Within RPBE//r²SCAN+rVV10, the reaction H2O(g) → OH* + H* (dissociative adsorption) at the two atoms of one dimer (bare Si and bare Si) on otherwise Cl-covered Si(001)-2×1 (2.36 nm² cell) (remark: r2SCAN+rVV10 missed its lab check on barriers) is found to have an activation barrier (from the adsorbed state) of 0.44 eV, a transition-state energy (relative to the separated reactants) of -0.25 eV and a reverse barrier of 2.04 eV.
The reaction O-H* + (O)2BCl* → (O)3B* + HCl (later ligand exchange; following O-H* + BCl3 → O-BCl2* + HCl and then O-H* + O-BCl2* → (O)2BCl* + HCl; the grafted B is bonded to two O of the surface) on amorphous SiO2 with 4.1 OH per nm² (1.45 nm² cell) was studied in HSE06-D3(BJ)//r²SCAN+rVV10 (remark: r2SCAN+rVV10 missed its lab check on barriers; may be largely strain; one patch of a glass that a learned potential made), where its activation barrier (from the start of the path) equals 1.92 eV and its reverse barrier (from the adsorbed products) equals 0.57 eV.